## amorphous In-Ga oxide (In:Ga = 3:1), O atom (bonded to 2 In and 1 Ga; to 3 In and 1 Ga without the defect; 2.69 Å from the defect) at interstitial H (charge -1; as H on metal; nearest metals In at 1.8 Å, In at 1.9 Å, Ga at 3.1 Å, In at 3.2 Å and In at 3.4 Å)
HSE06 on r2SCAN geometries results
remark: such values missed their lab check; a learned potential made the glass; usually not the lowest form at this charge; includes a lasting rearrangement of the glass
quadrupole coupling C_Q of ¹⁷O: -4.27 MHz

## H⁺ fragment ion production via e⁻ + ZnH(SH) → Zn(SH) + H⁺ + 2e⁻ in the gas phase
B2GP-PLYP-D3(BJ)//ωB97X-D3(BJ) results
remark: not checked against measurements
thermochemical threshold energy at 0 K: 16.81 eV

## the reaction RhCl(CO)2* → Rh(CO)2* + Cl* on Rh(111) precovered with 6.0 Cl per nm², 1.01 nm² cell
optB88-vdW//rev-vdW-DF2 results
remark: the same calculation in rev-vdW-DF2 missed its lab check on clean surfaces' barriers; any barrier to entering the layer is left out; no saddle, and the path may rise further
energy of the proposed path's top relative to the gas-phase reactant: -0.25 eV

## a free-standing (100) film of 6 cation layers cut from polar orthorhombic (Pca21) HfO2, polar axis c, in-plane lattice relaxed, with areas as cut, bare
r2SCAN+rVV10 results
remark: not checked against measurements; the film left that phase as it relaxed, and what it became depends on the search
spacing between cation layers 1 and 2 (counted from the surface, mean of both faces): 2.436 Å
spacing between cation layers 2 and 3 (counted from the surface, mean of both faces): 2.727 Å
spacing between cation layers 3 and 4 (counted from the surface, mean of both faces): 2.427 Å